Computed values

* As4Ga4InN in Cm, (010) facet, d_slab = 5.9 Å: DFT-r2SCAN VBM depth below vacuum 5.42 eV
* IrO5Ti2 in C2/m, (001) facet, d_slab = 9.7 Å: DFT-r2SCAN largest local magnetic moment (spin contribution) 0.592 Bohr magnetons
* AsBaFMg, (100)-oriented slab, ~11 Å thick, indexed on the ordered crystal's axes: HLE16 VBM depth below vacuum 4.34 eV
* PdRh in P3m1, (11-20) facet, d_slab = 6.8 Å: DFT-HSE06 (remark: doubtful: it includes the strain energy of another functional's geometry) surface energy 1.87 J/m²
* AuRbTe in P63/mmc, (11-20) facet, d_slab = 7.0 Å: DFT-r2SCAN ⟨dNN⟩ 2.943 angstrom, film thickness measured between the outermost atomic centers 5.157 angstrom, minimum nearest-neighbour distance 2.613 angstrom
* LiMnSb in P4/nmm, Se substituting for Sb, 1 in 8: DFT-PBEsol (remark: doubtful) cell spin magnetic moment 0.000 Bohr magnetons, largest local magnetic moment (spin contribution) 3.738 Bohr magnetons
* Mo3Nb2 in R-3m: DFT-PBEsol (remark: without LO-TO splitting) maximum zone-center phonon frequency (no LO-TO splitting) 248 cm^-1
* AuSn2 in C2/c, substitutional Bi impurity at the Sn site, substitution level 1/16: DFT-PBEsol average DOS within approximately ±0.4 eV of the Fermi level 0.431 states/eV per atom
* PdTl2 in I4/mcm, (101) facet, d_slab = 8.7 Å: DFT-HSE06 (remark: doubtful: it includes the strain energy of another functional's geometry) surface energy 0.50 J/m²
* C3N3Si2Ti8 in P-3m1, substitutional Zr impurity at the Ti site (next to 6 N), Zr doping level: 4.17%: DFT-r2SCAN average DOS within approximately ±0.4 eV of the Fermi level 0.314 states/eV per atom
* ordered In0.8Al0.2P0.4Sb0.6 in Cm, (010) facet, d_slab = 4.4 Å: DFT-HSE06 calculated band-gap energy 2.04 eV
* Cu3Au-type Cu3Pt, substitutional Nb impurity at the Pt site, substitution level 1/8: DFT-PBEsol (remark: doubtful: the average over energy may be far from the value at the Fermi level itself, and can even change the other way) average DOS within approximately ±0.4 eV of the Fermi level 0.484 states/eV per atom
* MgPb2Se3 in P-3m1: DFT-r2SCAN calculated smallest direct gap 0.890 eV
* Mg3OSc6 in R-3m: DFT-HSE06 average DOS within approximately ±0.4 eV of the Fermi level 0.919 states/eV per atom
* Ag2BaBi2 in P21/m: DFT-PBEsol length of lattice vector a 4.954 angstrom, b 4.892 angstrom, unit-cell parameter c 11.63 angstrom, D_calc 9.082 g cm⁻³, ⟨dNN⟩ 2.957 angstrom, conventional unit cell angle β 90.83 degrees
* ilmenite cadmium metastannate, neutral Cd-on-Sn antisite, supercell of 40 atoms: DFT-PBEsol cell spin magnetic moment 2 Bohr magnetons, largest local magnetic moment (spin contribution) 0.231 Bohr magnetons
* AsSc5Se4 in Immm: N12 average DOS within approximately ±0.4 eV of the Fermi level 0.597 states/eV per atom
* InAlSe2 in P-1, (100) surface, 14.8 Å film: DFT (LDA) electron affinity χ 4.04 eV
* Fe5Ir in Cmmm, (100) facet, d_slab = 6.1 Å: DFT (LDA) average DOS within approximately ±0.2 eV of the Fermi level 1.236 states/eV per atom, spin polarization near the Fermi level -2.20 %, largest local magnetic moment (spin contribution) 2.565 Bohr magnetons
* MoNb in Pm-3m: PET-OMAD-S (machine-learned potential) E_form -0.11 eV atom⁻¹
* B2O6PtSr in R-3: r2SCAN+D3(BJ) E_form -2.23 eV atom⁻¹
* BaAuSn, (11-20) film, about 12 Å thick: DFT-HSE06 workfunction 3.57 eV
* NaLiTiTeO6 in R3: DFT-PBEsol (remark: doubtful) reciprocal of the direction-averaged inverse hole effective mass 3.658 m0
* InAg6Ga in P4/mmm: DFT-PBEsol reflectivity at 589 nm 86.29 %, extinction coefficient k at 589 nm 4.321, refractive index at 193 nm 0.999